Fe4Pt3Pd2 (C2/m)
functional: HSE12s
total magnetic moment per atom: 1.69 Bohr magnetons per atom

Al2BaGe2(100) surface (I4/mmm, No. 139), slab thickness = 6.4 Å
functional: GGA-PBEsol
remark: doubtful
N(E) within ~0.2 eV of EF: 0.415 states/eV per atom